Calculations on Ca2NdIn [Fm-3m] with MACE-MPA-0 (machine-learned potential) yield an E_form of -0.09 eV atom⁻¹.